Simulation summary

Ti5Nb2C6N (P1), neutral N-on-C antisite (site 4 of 6), 28-atom cell, from the pure elements by mBEEF (remark: doubtful: it includes the strain energy of another functional's geometry) → formation energy -1.51 eV
Hf2AlSi2 (Immm), (100) surface, 5.7 Å film by HSE06 → density of states within about 0.2 eV of the Fermi level 0.584 states/eV per atom
Mo4S3Te5 (Cm) by GLLB-SC → hole mass (harmonic mean over directions) 1.440 m_e
orthorhombic ordered Hf0.25Zr0.75 (Pmm2, No. 25), neutral native zirconium interstitial, 32-atom cell, Zr-rich by PBEsol → formation energy 2.92 eV
RbIn4 (I4/mmm) by GAM → density of states within about 0.4 eV of the Fermi level 0.368 states/eV per atom
monoclinic MnCrF5 (C2/c, No. 15), cadmium substitutional on chromium, 25% Cd by r2SCAN+rVV10 → net spin moment of the cell 28 μB, largest spin moment on one atom 4.183 μB
monoclinic Ge5Te6 (C2/m, No. 12) by r2SCAN+rVV10 → density of states within about 0.4 eV of the Fermi level 0.439 states/eV per atom
AgCuF6 (R-3), (10-10) surface, 4.5 Å film by PBEsol → electron affinity 8.23 eV
rhombohedral Sc2Pd3Sn2 (R3m, No. 160), (11-20) facet, 11.3 Å film by r²SCAN → surface energy 1.27 J/m²
monoclinic VTaO4 (P2_1/c, No. 14), (001) facet, 5.0 Å film by PET-OMat-S (machine-learned potential) → surface energy 1.20 J/m²
rhombohedral Pd3NiS8 (R-3m, No. 166) by N12 (remark: doubtful: it includes the strain energy of another functional's geometry) → formation energy -0.06 eV per atom
cubic Y2ZnAl (Fm-3m, No. 225), neutral yttrium vacancy, 32-atom cell by r2SCAN+SOC → density of states within about 0.4 eV of the Fermi level 0.618 states/eV per atom
monoclinic Zr2TiS3Se3 (Cm, No. 8), ultrathin sheet, 1 layer by r2SCAN+D3(BJ) → cleavage energy 0.35 J/m²
β-diniobium carbide by LDA → density of states within about 0.4 eV of the Fermi level 0.494 states/eV per atom
Mg2TiGeN4 (Pmn21) by PBEsol → mean electron effective mass 1.20 electron masses
tetragonal Ca4Ga8Sn3Ge (I4/mmm, No. 139) by AM05 (remark: doubtful: it includes the strain energy of another functional's geometry) → energy of mixing from CaGa2Sn and CaGa2Ge in the P4/mmm structure 5.601 meV/atom